Formula; Symmetry; System; Functional; Result
K2H2FeOF5; C2/c; -; HISS; "computed largest eigenvalue gap in the neighborhood of the Fermi level 6.253 eV; computed HOMO-LUMO gap 6.253 eV; maximum local spin moment 4.298 μB"
Mg4Zn4S5Te3; P3m1, #156; Br_S defect (site 3 of 5), site fraction 1/15; r2SCAN; computed HOMO-LUMO gap 0.000 eV
MgZrNi2; Amm2; (010) surface, 10.1 Å film; r2SCAN; "avg. NN distance r_NN 2.499 angstrom; slab thickness d between the centres of the outermost atoms 8.530 angstrom; minimum atomic pair distance r_min 2.377 angstrom"
Au4Li3; Immm; -; PBEsol; atomic volume 15.2 Å^3/atom